| Formula | System | Method | Remark | Core-level Sn 3d5/2 binding energy (from the Fermi level, calibrated to one measured line) [eV] |
|---|---|---|---|---|
| bare Al(111) | Sn atom (in C6H18N3Sn; bonded to 3 N, and to 2 Al of the surface) of reacted Sn(NMe2)4 (split into C6H18N3Sn (on Al) and C2H6N (on Al)), coverage 0.91 per nm² | PBEsol ΔSCF on r2SCAN+rVV10 geometries | its lab check passed, but had no case like this; its calibration, in a metal, may not carry over; other products may be lower | 484.95 |